## Ga$_2$Au [P4/mmm]
GGA-PBE results
heat of formation: -0.14 eV/atom

## ZrHf$_3$O$_8$ [P$\bar{4}$2m]
GGA-PBEsol results
electron effective mass m*: 0.84 m₀

## MoTi [Pm$\bar{3}$m]
r²SCAN results
mean atomic volume: 15.7 Å^3/atom

## GeSi$_2$N$_4$ [Pm], pressure: 5 GPa
MS2 results
calculated E$_g$ (direct): 4.246 eV

## RbLuSe2 [R-3m]
GGA-PBE results
remark: without LO-TO splitting
highest Γ-point phonon frequency: 168 cm⁻¹

## NiFeB$_2$ [Pmc2$_1$], (001)-plane biaxial strain: +1.5%
GGA-PBEsol results
a-axis length: 3.084 Å
unit-cell edge length b: 3.960 Å
lattice parameter c: 5.103 Å
ρ: 7.255 g/cc
⟨d$_{NN}$⟩: 1.971 Å
minimum distance from Ni to its nearest neighbors: 2.095 Å

## YZn3PAs2 [P-6m2], +1.5% biaxial strain in the (11-20) plane
PET-OMAD-S (machine-learned potential) results
mean atomic volume: 25.7 Å^3/atom

## Sn2Ge2SeTe3 [Cm], -1.5% uniaxial strain along [001]
HSE06@PBE results
calculated E$_g$ (direct): 0.687 eV